DFT results

wurtzite GaN with Li on 8.33% of the cation sites and Nb on 8.33% of the cation sites, stress-free, one quasi-random Ga40Li4Nb4N48 cell, single domain by hybrid DFT (HSE06) (remark: the same calculation in r2SCAN+rVV10 missed its lab check) => piezoelectric tensor component d33 3.6 pm/V, piezoelectric tensor component d31 -1.7 pm/V, piezoelectric tensor component d15 -2.4 pm/V, clamped-film piezoelectric coefficient d33,f along c 2.52 pm/V
Hf0.5Zr0.5O2:Mn (Pca2₁, 6.25% cation-site substitution, 3.12% of O sites vacant for charge balance), stress-free, one quasi-random Hf15Zr15Mn2O62 cell, single domain, axis 1 the long one and 3 along the polarization as counted from fluorite by DFT (r2SCAN) (remark: not checked against measurements) => piezoelectric tensor component d33 -1.0 pm/V, piezoelectric tensor component d31 -3.0 pm/V, piezoelectric tensor component d32 -2.7 pm/V, piezoelectric tensor component d15 -2.9 pm/V, piezoelectric tensor component d24 7.5 pm/V, clamped-film piezoelectric coefficient d33,f along c -2.72 pm/V
ZrO2:Sc (Pca2₁, 12.5% cation-site substitution, 3.12% of O sites vacant for charge balance), stress-free, one quasi-random Zr28Sc4O62 cell, single domain, axis 1 the long one and 3 along the polarization as counted from fluorite by DFT (r2SCAN) (remark: not checked against measurements; the polar phase is strongly distorted; functionals disagree widely) => piezoelectric tensor component d33 0.2 pm/V, clamped-film piezoelectric coefficient d33,f along c -0.88 pm/V
polar orthorhombic (Pca21) ZrO2 with Y on 12.5% of the cation sites, Ge on 6.25% of the cation sites and compensating vacancies on 3.12% of the O sites, stress-free, one quasi-random Zr26Y4Ge2O62 cell, single domain, axis 1 the long one and 3 along the polarization as counted from fluorite by DFT (r2SCAN) (remark: not checked against measurements; the polar phase is strongly distorted; functionals disagree widely) => piezoelectric tensor component d33 -1.6 pm/V, clamped-film piezoelectric coefficient d33,f along c -1.70 pm/V